Simulation summary

* unsupported 5-cation-layer (111) slab cleaved from ferroelectric o-Hf0.5Zr0.5O2 (Pca21), polar axis c, Hf and Zr in alternate planes, with 4 × (O added as a peroxide) on each face per 45 Å² cell: r²SCAN+rVV10 (remark: not checked against measurements; includes the effect of the field from its faces' net charge) excess stress per face along the cell's 7.14 Å edge (positive if tensile) -1.03 N/m, excess stress per face perpendicular to the cell's 7.14 Å edge (positive if tensile) -0.70 N/m, magnitude of the shear excess stress per face along the cell's 7.14 Å edge 0.80 N/m